Relaxed structures from a DFT study of BCl2 adsorbed on Rh(100)

They can include metastable forms and reference structures, such as a clean host or a free molecule. Learned potentials proposed many of the starting structures, and made any amorphous part.

A slab (BCl2Rh80), relaxed in rev-vdW-DF2 with the first 48 atoms held:
83
Lattice="10.7803 0 0 0 10.7803 0 0 0 25" pbc="T T F"
Rh 0 0 6
Rh 2.695 0 6
Rh 5.39 0 6
Rh 8.085 0 6
Rh 0 2.695 6
Rh 2.695 2.695 6
Rh 5.39 2.695 6
Rh 8.085 2.695 6
Rh 0 5.39 6
Rh 2.695 5.39 6
Rh 5.39 5.39 6
Rh 8.085 5.39 6
Rh 0 8.085 6
Rh 2.695 8.085 6
Rh 5.39 8.085 6
Rh 8.085 8.085 6
Rh 1.347 1.347 7.906
Rh 4.043 1.347 7.906
Rh 6.738 1.347 7.906
Rh 9.433 1.347 7.906
Rh 1.347 4.043 7.906
Rh 4.043 4.043 7.906
Rh 6.738 4.043 7.906
Rh 9.433 4.043 7.906
Rh 1.347 6.738 7.906
Rh 4.043 6.738 7.906
Rh 6.738 6.738 7.906
Rh 9.433 6.738 7.906
Rh 1.347 9.433 7.906
Rh 4.043 9.433 7.906
Rh 6.738 9.433 7.906
Rh 9.433 9.433 7.906
Rh 0 0 9.811
Rh 2.695 0 9.811
Rh 5.39 0 9.811
Rh 8.085 0 9.811
Rh 0 2.695 9.811
Rh 2.695 2.695 9.811
Rh 5.39 2.695 9.811
Rh 8.085 2.695 9.811
Rh 0 5.39 9.811
Rh 2.695 5.39 9.811
Rh 5.39 5.39 9.811
Rh 8.085 5.39 9.811
Rh 0 8.085 9.811
Rh 2.695 8.085 9.811
Rh 5.39 8.085 9.811
Rh 8.085 8.085 9.811
Rh 1.347 1.342 11.73
Rh 6.738 1.341 11.73
Rh 4.044 1.366 11.729
Rh 9.431 1.366 11.729
Rh 1.347 4.043 11.721
Rh 4.038 4.043 11.732
Rh 6.738 4.043 11.739
Rh 9.437 4.043 11.732
Rh 1.347 6.743 11.731
Rh 4.044 6.72 11.73
Rh 6.738 6.744 11.73
Rh 9.431 6.72 11.73
Rh 1.347 9.433 11.736
Rh 4.041 9.433 11.733
Rh 6.738 9.433 11.714
Rh 9.434 9.433 11.733
Rh 2.699 0.001 13.553
Rh 10.776 0.001 13.553
Rh 0.017 2.691 13.552
Rh 2.679 2.691 13.552
Rh 5.354 2.658 13.581
Rh 8.122 2.658 13.581
Rh 0.016 5.395 13.552
Rh 2.679 5.395 13.552
Rh 5.354 5.428 13.581
Rh 8.122 5.428 13.581
Rh 2.699 8.084 13.554
Rh 5.398 8.105 13.6
Rh 8.077 8.105 13.6
Rh 10.776 8.084 13.554
Rh 5.397 10.761 13.6
Rh 8.078 10.761 13.6
B 6.738 9.431 14.686
Cl 6.738 4.039 15.161
Cl 6.738 9.466 16.464

A slab (BCl2Rh80), relaxed in rev-vdW-DF2 with the first 48 atoms held:
83
Lattice="10.7803 0 0 0 10.7803 0 0 0 25" pbc="T T F"
Rh 0 0 6
Rh 2.695 0 6
Rh 5.39 0 6
Rh 8.085 0 6
Rh 0 2.695 6
Rh 2.695 2.695 6
Rh 5.39 2.695 6
Rh 8.085 2.695 6
Rh 0 5.39 6
Rh 2.695 5.39 6
Rh 5.39 5.39 6
Rh 8.085 5.39 6
Rh 0 8.085 6
Rh 2.695 8.085 6
Rh 5.39 8.085 6
Rh 8.085 8.085 6
Rh 1.347 1.347 7.906
Rh 4.043 1.347 7.906
Rh 6.738 1.347 7.906
Rh 9.433 1.347 7.906
Rh 1.347 4.043 7.906
Rh 4.043 4.043 7.906
Rh 6.738 4.043 7.906
Rh 9.433 4.043 7.906
Rh 1.347 6.738 7.906
Rh 4.043 6.738 7.906
Rh 6.738 6.738 7.906
Rh 9.433 6.738 7.906
Rh 1.347 9.433 7.906
Rh 4.043 9.433 7.906
Rh 6.738 9.433 7.906
Rh 9.433 9.433 7.906
Rh 0 0 9.811
Rh 2.695 0 9.811
Rh 5.39 0 9.811
Rh 8.085 0 9.811
Rh 0 2.695 9.811
Rh 2.695 2.695 9.811
Rh 5.39 2.695 9.811
Rh 8.085 2.695 9.811
Rh 0 5.39 9.811
Rh 2.695 5.39 9.811
Rh 5.39 5.39 9.811
Rh 8.085 5.39 9.811
Rh 0 8.085 9.811
Rh 2.695 8.085 9.811
Rh 5.39 8.085 9.811
Rh 8.085 8.085 9.811
Rh 1.345 1.344 11.732
Rh 4.052 1.335 11.721
Rh 6.738 1.348 11.73
Rh 9.442 1.359 11.742
Rh 1.337 4.043 11.743
Rh 4.04 4.043 11.737
Rh 6.73 4.043 11.731
Rh 9.427 4.043 11.742
Rh 1.345 6.741 11.732
Rh 6.738 6.737 11.73
Rh 9.442 6.726 11.742
Rh 4.052 6.75 11.721
Rh 1.351 9.433 11.735
Rh 4.039 9.433 11.738
Rh 6.738 9.433 11.728
Rh 9.431 9.433 11.728
Rh 2.699 0.006 13.558
Rh 5.389 0 13.554
Rh 8.084 -0.001 13.555
Rh 10.76 2.633 13.615
Rh 2.686 2.717 13.598
Rh 5.387 2.686 13.555
Rh 8.063 2.692 13.553
Rh 2.686 5.368 13.598
Rh 5.387 5.399 13.555
Rh 8.064 5.393 13.553
Rh 10.76 5.452 13.615
Rh 0.001 8.104 13.553
Rh 2.699 8.079 13.558
Rh 5.389 8.085 13.554
Rh 8.084 8.086 13.555
Rh 0.001 10.761 13.553
B 2.346 4.042 15.182
Cl 0.378 4.043 15.601
Cl 3.262 4.043 16.698

A slab (BCl2Rh80), relaxed in rev-vdW-DF2 with the first 48 atoms held:
83
Lattice="10.7803 0 0 0 10.7803 0 0 0 25" pbc="T T F"
Rh 0 0 6
Rh 2.695 0 6
Rh 5.39 0 6
Rh 8.085 0 6
Rh 0 2.695 6
Rh 2.695 2.695 6
Rh 5.39 2.695 6
Rh 8.085 2.695 6
Rh 0 5.39 6
Rh 2.695 5.39 6
Rh 5.39 5.39 6
Rh 8.085 5.39 6
Rh 0 8.085 6
Rh 2.695 8.085 6
Rh 5.39 8.085 6
Rh 8.085 8.085 6
Rh 1.347 1.347 7.906
Rh 4.043 1.347 7.906
Rh 6.738 1.347 7.906
Rh 9.433 1.347 7.906
Rh 1.347 4.043 7.906
Rh 4.043 4.043 7.906
Rh 6.738 4.043 7.906
Rh 9.433 4.043 7.906
Rh 1.347 6.738 7.906
Rh 4.043 6.738 7.906
Rh 6.738 6.738 7.906
Rh 9.433 6.738 7.906
Rh 1.347 9.433 7.906
Rh 4.043 9.433 7.906
Rh 6.738 9.433 7.906
Rh 9.433 9.433 7.906
Rh 0 0 9.811
Rh 2.695 0 9.811
Rh 5.39 0 9.811
Rh 8.085 0 9.811
Rh 0 2.695 9.811
Rh 2.695 2.695 9.811
Rh 5.39 2.695 9.811
Rh 8.085 2.695 9.811
Rh 0 5.39 9.811
Rh 2.695 5.39 9.811
Rh 5.39 5.39 9.811
Rh 8.085 5.39 9.811
Rh 0 8.085 9.811
Rh 2.695 8.085 9.811
Rh 5.39 8.085 9.811
Rh 8.085 8.085 9.811
Rh 4.033 1.336 11.742
Rh 6.737 1.347 11.73
Rh 1.35 1.351 11.732
Rh 9.423 1.36 11.721
Rh 1.344 4.042 11.735
Rh 4.044 4.043 11.728
Rh 6.737 4.043 11.728
Rh 9.436 4.042 11.738
Rh 1.35 6.734 11.731
Rh 4.034 6.75 11.742
Rh 6.737 6.738 11.73
Rh 9.423 6.725 11.72
Rh 1.358 9.433 11.742
Rh 4.048 9.433 11.742
Rh 6.745 9.433 11.731
Rh 9.435 9.433 11.736
Rh 5.411 0.003 13.553
Rh 8.088 0.009 13.555
Rh 2.715 0.062 13.614
Rh 2.694 2.713 13.553
Rh 5.392 2.696 13.555
Rh 8.086 2.695 13.554
Rh 10.776 2.689 13.558
Rh 2.694 5.371 13.553
Rh 5.392 5.389 13.555
Rh 8.086 5.39 13.554
Rh 10.776 5.396 13.558
Rh 2.715 8.023 13.614
Rh 0.009 8.107 13.596
Rh 5.412 8.082 13.553
Rh 8.088 8.076 13.555
Rh 0.009 10.758 13.598
B 0.347 9.431 15.181
Cl 2.314 9.433 15.601
Cl 10.209 9.427 16.696

A slab (BCl2Rh80), relaxed in rev-vdW-DF2 with the first 48 atoms held:
83
Lattice="10.7803 0 0 0 10.7803 0 0 0 25" pbc="T T F"
Rh 0 0 6
Rh 2.695 0 6
Rh 5.39 0 6
Rh 8.085 0 6
Rh 0 2.695 6
Rh 2.695 2.695 6
Rh 5.39 2.695 6
Rh 8.085 2.695 6
Rh 0 5.39 6
Rh 2.695 5.39 6
Rh 5.39 5.39 6
Rh 8.085 5.39 6
Rh 0 8.085 6
Rh 2.695 8.085 6
Rh 5.39 8.085 6
Rh 8.085 8.085 6
Rh 1.347 1.347 7.906
Rh 4.043 1.347 7.906
Rh 6.738 1.347 7.906
Rh 9.433 1.347 7.906
Rh 1.347 4.043 7.906
Rh 4.043 4.043 7.906
Rh 6.738 4.043 7.906
Rh 9.433 4.043 7.906
Rh 1.347 6.738 7.906
Rh 4.043 6.738 7.906
Rh 6.738 6.738 7.906
Rh 9.433 6.738 7.906
Rh 1.347 9.433 7.906
Rh 4.043 9.433 7.906
Rh 6.738 9.433 7.906
Rh 9.433 9.433 7.906
Rh 0 0 9.811
Rh 2.695 0 9.811
Rh 5.39 0 9.811
Rh 8.085 0 9.811
Rh 0 2.695 9.811
Rh 2.695 2.695 9.811
Rh 5.39 2.695 9.811
Rh 8.085 2.695 9.811
Rh 0 5.39 9.811
Rh 2.695 5.39 9.811
Rh 5.39 5.39 9.811
Rh 8.085 5.39 9.811
Rh 0 8.085 9.811
Rh 2.695 8.085 9.811
Rh 5.39 8.085 9.811
Rh 8.085 8.085 9.811
Rh 1.347 1.348 11.73
Rh 4.033 1.335 11.721
Rh 6.74 1.344 11.732
Rh 9.424 1.359 11.742
Rh 1.355 4.043 11.731
Rh 4.045 4.043 11.736
Rh 6.748 4.043 11.742
Rh 9.438 4.043 11.742
Rh 1.347 6.737 11.73
Rh 6.74 6.741 11.732
Rh 9.424 6.726 11.742
Rh 4.033 6.751 11.721
Rh 1.347 9.433 11.728
Rh 4.046 9.433 11.738
Rh 6.734 9.433 11.735
Rh 9.434 9.433 11.728
Rh 0.002 -0.001 13.555
Rh 2.696 0 13.554
Rh 5.386 0.006 13.558
Rh 8.105 2.632 13.614
Rh 0.022 2.692 13.553
Rh 2.698 2.686 13.555
Rh 5.399 2.717 13.597
Rh 0.022 5.394 13.553
Rh 2.698 5.399 13.555
Rh 5.399 5.368 13.597
Rh 8.105 5.453 13.614
Rh 0.002 8.086 13.555
Rh 2.696 8.085 13.554
Rh 5.386 8.079 13.558
Rh 8.085 8.104 13.553
Rh 8.084 10.762 13.553
B 5.736 4.043 15.18
Cl 7.707 4.043 15.6
Cl 4.822 4.043 16.698
